First-principles data

1. TiZnSb (P4/nmm): GGA-PBE ΔE_f -0.16 eV per atom
2. LaAlS3 (Cmcm), spin polarisation off: GGA-PBE ΔE_f -1.60 eV per atom
3. Cs2MgI4 (I4/mmm): HSEsol ΔE_f -1.49 eV per atom
4. CsAcHgTe3 (Cmcm): r2SCAN meta-GGA ΔE_f -1.29 eV per atom
5. LiMnFeO3 (C222): r2SCAN+U ΔE_f -1.93 eV per atom
6. CaIn2O4 (Fd-3m): r2SCAN+rVV10 ΔE_f -2.30 eV per atom
7. beta-potassium silanide: r2SCAN meta-GGA ΔE_f -0.18 eV per atom
8. RbSc2F7 (Cmmm): r2SCAN meta-GGA ΔE_f -4.06 eV per atom